Computed values

## alpha-cristobalite SiO2 (101) surface carrying 4.9 × 10¹⁴ single silanols/cm², band of the O-H stretch of hydrogen-bonded OH bonded to Si (one mode per cell) at the reacting site before the step O-HfCl3* + H2S → O-HfCl2(SH)* + HCl (earlier: HfCl4 binds at O-H and loses Cl as HCl), 1.6 nm² cell
r²SCAN+rVV10 results
remark: such values missed their lab check in r2SCAN+rVV10; rough for a hydrogen-bonded group
anharmonic wavenumber estimated from a Morse potential: 3417 cm^-1